Calculated properties

- Mn2VGa [P4/mmm]: DFT-r2SCAN electrons per atom (filled shells, Mn 3d) 5.7, band centre from the Fermi level (filled shells, Mn 3d) -2.88 eV, electrons per atom (filled shells, V 3d) 3.9, band centre from the Fermi level (filled shells, V 3d) -2.20 eV, electrons per atom (filled shells, Ga 4s) 1.2, band centre from the Fermi level (filled shells, Ga 4s) -7.56 eV
- Ca2PaF11 [Ibam]: DFT-r2SCAN electrons per atom (filled shells, Pa 6d) 1.3, band centre from the valence band top (filled shells, Pa 6d) -2.48 eV, electrons per atom (filled shells, Pa 5f) 1.2, band centre from the valence band top (filled shells, Pa 5f) -1.55 eV, electrons per atom (filled shells, F 2p) 5.5, band centre from the valence band top (filled shells, F 2p) -1.45 eV
- Tl2Cu(SO4)2·6H2O [P21/c]: r2SCAN+U electrons per atom (filled shells, Tl 6s) 2.0, band centre from the valence band top (filled shells, Tl 6s) -2.24 eV, electrons per atom (filled shells, Tl 6p) 0.4, band centre from the valence band top (filled shells, Tl 6p) -2.95 eV, electrons per atom (filled shells, Cu 3d) 9.2, band centre from the valence band top (filled shells, Cu 3d) -3.06 eV
- Co3RhAs4 [Pm]: DFT-r2SCAN electrons per atom (filled shells, Co 3d) 8.0, band centre from the Fermi level (filled shells, Co 3d) -2.13 eV, electrons per atom (filled shells, Rh 4d) 8.2, band centre from the Fermi level (filled shells, Rh 4d) -3.45 eV, electrons per atom (filled shells, As 4s) 1.7, band centre from the Fermi level (filled shells, As 4s) -12.16 eV
- Fe6GeSi [P4/mmm]: DFT-r2SCAN electrons per atom (filled shells, Si 3p) 3.3, band centre from the Fermi level (filled shells, Si 3p) -4.71 eV
- B4 magnesium selenide: r2SCAN+rVV10 electrons per atom (filled shells, Se 4p) 5.4, band centre from the valence band top (filled shells, Se 4p) -1.40 eV
- (H3O)2ZrF6 [C2/c]: r2SCAN+rVV10 electrons per atom (filled shells, F 2p) 5.6, band centre from the valence band top (filled shells, F 2p) -1.43 eV
- α-aluminum hydride: DFT-r2SCAN electrons per atom (filled shells, Al 3p) 1.6, band centre from the valence band top (filled shells, Al 3p) -3.12 eV, electrons per atom (filled shells, H 1s) 1.2, band centre from the valence band top (filled shells, H 1s) -2.61 eV